Computed values

Calculations on GaB2P2Sb (P3m1) with SevenNet-l3i5 (machine-learned potential) yield a shear modulus (Hill average) of 54.98 GPa, a Young's modulus (Hill average) of 136.6 GPa, an elastic constant C11 of 147.1 GPa, an elastic constant C12 of 46.97 GPa, an elastic constant C13 of 47.41 GPa and an elastic constant C33 of 232.6 GPa.

Calculations on LuGe2TaO8 (I-4) with PBEsol yield a shear modulus (Hill average) of 86.26 GPa, a Young's modulus (Hill average) of 228.7 GPa, an elastic constant C11 of 404.1 GPa, an elastic constant C12 of 171.9 GPa and an elastic constant C13 of 135.4 GPa.